First-principles data

- Sc2IrAl3 (P63/mmc, #194): DFT-r2SCAN principal EFG component Vzz at the Sc site 0.84 ×10²¹ V/m², asymmetry parameter of the electric field gradient at Sc 0.00, magnitude of CQ(Sc) 4.49 MHz, max. NQR freq. (Sc) 0.961 MHz, principal EFG component Vzz at the Al site -1.61 ×10²¹ V/m², asymmetry parameter of the electric field gradient at Al 0.35
- C14H11NO3S (P-1, #2): r2SCAN+rVV10 principal EFG component Vzz at the N site -6.14 ×10²¹ V/m², asymmetry parameter of the electric field gradient at N 0.31, magnitude of CQ(N) 3.03 MHz, max. NQR freq. (N) 2.51 MHz, principal EFG component Vzz at the S site 15.6 ×10²¹ V/m², asymmetry parameter of the electric field gradient at S 0.41
- NiSbSe (Pmn21, #31): DFT-r2SCAN principal EFG component Vzz at the Ni site 2.02 ×10²¹ V/m², asymmetry parameter of the electric field gradient at Ni 0.33, magnitude of CQ(Ni) 7.90 MHz, max. NQR freq. (Ni) 4.02 MHz, principal EFG component Vzz at the Sb site 28.4 ×10²¹ V/m², asymmetry parameter of the electric field gradient at Sb 0.16
- LaIBrF (R3m, #160): r2SCAN+rVV10 principal EFG component Vzz at the F site -5.19 ×10²¹ V/m², asymmetry parameter of the electric field gradient at F 0.00
- Ti7Nb3Ga3Sb3 (P-62m, #189): DFT-r2SCAN principal EFG component Vzz at the Nb site -5.50 ×10²¹ V/m², asymmetry parameter of the electric field gradient at Nb 0.10, magnitude of CQ(Nb) 42.5 MHz, max. NQR freq. (Nb) 7.08 MHz, principal EFG component Vzz at the Ga site 9.85 ×10²¹ V/m², asymmetry parameter of the electric field gradient at Ga 0.46
- FeGe2O4 (P4122, #91): r2SCAN+U principal EFG component Vzz at the Fe site 10.7 ×10²¹ V/m², asymmetry parameter of the electric field gradient at Fe 0.42
- Hf3Zr2Rh2 (C2/m, #12): DFT-r2SCAN principal EFG component Vzz at the Zr site 3.49 ×10²¹ V/m², asymmetry parameter of the electric field gradient at Zr 0.59, magnitude of CQ(Zr) 14.8 MHz, max. NQR freq. (Zr) 4.20 MHz, principal EFG component Vzz at the Rh site 10.1 ×10²¹ V/m², asymmetry parameter of the electric field gradient at Rh 0.66
- β-Cu(H2PO2)2: r2SCAN+rVV10 principal EFG component Vzz at the Cu site -14.1 ×10²¹ V/m², asymmetry parameter of the electric field gradient at Cu 0.05, magnitude of CQ(Cu) 74.9 MHz, max. NQR freq. (Cu) 37.5 MHz, principal EFG component Vzz at the P site -2.06 ×10²¹ V/m², asymmetry parameter of the electric field gradient at P 0.69